Crystal, Space group, Case, Theory, Remark, Result
(101̄0) Sc₆AgTe₂ surface, "P6̄2m, No. 189", t_film = 20.2 Å, PBEsol, -, density of states within about 0.2 eV of the Fermi level 1.237 states/eV per atom
Pb₄Cd₃SeTe₆, "P1̄, No. 2", "neutral antisite Te on the Pb sublattice (next to 1 Se and 5 Te), 28-atom cell, μ_i = μ_i(pure element)", LDA, -, formation energy 1.26 eV
Li₂BaSiTe₄, "I4̄2m, No. 121", -, r2SCAN, -, mean electron effective mass 0.35 electron masses
CaNiSi₂, -, "(112̄0)-oriented film, around 8 Å in thickness, indices relative to the ordered structure's axes, outermost Ca exchanged for Ba", HSE03+SOC, -, computed band gap 0.00 eV
copper(II) hexafluorozirconate, "C2/m, No. 12", -, r2SCAN, doubtful, hole mass (harmonic mean over directions) 2.360 m_e
(010) Sc₆IrAg₅ surface, "Cmmm, No. 65", t_film = 21.4 Å, r2SCAN, -, work function 3.71 eV
La₄Ni₃Pb₄, "R3, No. 146", "Sr at the La position (7-fold site), 1-in-12 replacement", r2SCAN, -, substitution energy 0.33 eV
(112̄0) PtPd surface, "P6̄m2, No. 187", t_film = 4.1 Å, r2SCAN, -, computed band gap 0.00 eV